{"compound": "rhombohedral Au2InSb", "space_group": "R-3m", "method": "r2SCAN meta-GGA", "plasma frequency [eV]": 8.42, "rms Fermi velocity ⟨v_F²⟩^(1/2) [×10⁵ m/s]": 11.7, "ρ0λ product [×10⁻¹⁶ Ω m²]": 8.46, "minimum unscreened plasma frequency [eV]": 8.35, "maximum plasma frequency [eV]": 8.45, "resistivity scaling figure of merit ρλ for the best axis [×10⁻¹⁶ Ω m²]": 8.37}
{"compound": "tetragonal La2Cu3Ga4Sn", "space_group": "P-4m2", "method": "r2SCAN meta-GGA", "lightness (L*)": 79, "CIE 1976 a* coordinate": 1, "b* value": 1, "CIE 1976 a,b chroma": 1}
{"compound": "monoclinic YAg(CO3)2", "space_group": "C2/c", "method": "r2SCAN meta-GGA", "electron effective mass at 16° from [101] [m_0]": 0.64, "electron effective mass me* along the b direction [m_0]": 0.91, "electron effective mass at 2° from [10−1] [m_0]": 1.1}
{"compound": "trigonal RbMgAlCl6", "space_group": "P-31c", "method": "r2SCAN+rVV10", "Vzz at the Rb nucleus [×10²¹ V/m²]": -4.00, "η of the EFG at Rb": 0.00, "Rb quadrupolar coupling constant CQ (absolute value) [MHz]": 12.9, "Rb NQR frequency ν_NQR (highest line) [MHz]": 6.45, "Vzz at the Mg nucleus [×10²¹ V/m²]": 0.23, "η of the EFG at Mg": 0.00}
{"compound": "KTl3F6", "space_group": "P21/c", "method": "r2SCAN meta-GGA", "hole eff. mass (b direction) [m_0]": 3.2, "hole effective mass at 15° from the a axis [m_0]": 5.2, "hole effective mass at 15° from the normal to the ab plane [m_0]": 7.6}
{"compound": "hexagonal Sc3Rh2PtGa3", "space_group": "P-62m", "method": "r2SCAN meta-GGA", "wavelength of the reflectance dip [nm]": 640, "reflectivity at the dip [%]": 44}
{"compound": "monoclinic Pd3Cu2Ga4", "space_group": "C2/m", "method": "r2SCAN meta-GGA", "⟨q_Bader⟩(Pd) [e]": -0.59, "⟨q_Bader⟩(Cu) [e]": 0.06, "⟨q_Bader⟩(Ga) [e]": 0.41}
{"compound": "hexagonal ordered Cs0.5K0.5Po", "space_group": "P-6m2", "method": "r2SCAN+rVV10", "dNN(Po–Po) [Å]": 2.98, "nearest-neighbour K–Po distance [Å]": 3.69, "nearest-neighbour Cs–Po distance [Å]": 3.90}
{"compound": "rhombohedral Sr2Rh3Ir", "space_group": "R-3m", "method": "r2SCAN meta-GGA", "unscreened Drude plasma energy [eV]": 4.27, "minimum unscreened plasma energy over polarizations [eV]": 4.08, "lowest bulk plasmon energy [eV]": 9.41, "plasmonic figure of merit −ε′/ε″ at 633 nm": 0.67, "αs (opaque sample) [%]": 33, "visible transmittance T_vis at a film thickness of 10 nm [%]": 24}
{"compound": "MgRhPdCu", "space_group": "F-43m", "method": "r2SCAN meta-GGA", "unscreened Drude plasma energy [eV]": 4.90, "lowest bulk plasmon energy [eV]": 15.68, "plasmonic figure of merit −ε′/ε″ at 633 nm": 0.29, "αs (opaque sample) [%]": 38, "visible transmittance T_vis at a film thickness of 10 nm [%]": 23, "mean interband ε″ (800–2500 nm)": 31}
{"compound": "Ba2Mg2GeSi", "space_group": "P-6m2", "method": "r2SCAN meta-GGA", "B0 [GPa]": 36}
{"compound": "monoclinic Ce(OH)2Cl", "space_group": "P21/m", "method": "r2SCAN+U", "electron DOS effective mass [m_0]": 25, "effective density of states at the conduction band edge at 300 K [cm⁻³]": 3.2e+21, "ΔE to next CB (same spin) [eV]": 0.00, "spin splitting between the conduction band edges [eV]": 0.76, "DOS effective mass m*_DOS (holes) [m_0]": 21, "NV (300 K) [cm⁻³]": 2.4e+21}